First-principles data

| Compound | System | Method | Remark | Result |
|---|---|---|---|---|
| hydrogen interstitial close to the amorphous Y2O3/amorphous SiO2 interface | on the a-SiO2 side, 3.9 Å from interface 1, bonds: 1 O at charge +1, 1 Si at charge -1 | HSE06 hybrid DFT | one site in one model; its depth differs with its charge; this method missed its lab check | effective electron correlation energy, U_eff, of the defect in charge state 0 -1.58 eV |
| an O vacancy near the interface of Al2O3 on Ge(001) | 6.0 Å into the amorphous Al2O3 from interface 1, the upper (001) face of Ge against Al2O3, at a site bonded to 3 Al | HISS | one site in one model; includes a wider rearrangement of the stack; not converged with the cell's size; a lower structure may be missing; the same calculation in HSE06 missed its lab check | effective electron correlation energy, U_eff, of the defect in charge state +1 -2.41 eV |
| germanium vacancy (V_Ge) in the vicinity of the Ge(001)-GeO2 interface | 2.1 Å into the Ge from interface 1, at a site bonded to 4 Ge | r2SCAN meta-GGA | one site in one model; the defect moves or rebonds away from this site; includes a wider rearrangement of the stack; not converged with the cell's size; the same calculation in HSE06 missed its lab check | effective electron correlation energy, U_eff, of the defect in charge state 0 0.69 eV; effective electron correlation energy, U_eff, of the defect in charge state -1 0.20 eV; effective electron correlation energy, U_eff, of the defect in charge state -2 1.16 eV |
| interstitial O near the interface of amorphous HfO2 on amorphous In3GaZn2O8 | 1.4 Å into the amorphous HfO2 from interface 2, bonded to 2 Hf + 1 O at charge 0, bonded to 2 Hf + 1 Zn at charge -2 | r2SCAN meta-GGA | one site in one model; the defect moves or rebonds away from this site; not converged with the cell's size; the same calculation in HSE06 missed its lab check | effective electron correlation energy, U_eff, of the defect in charge state -1 -1.03 eV |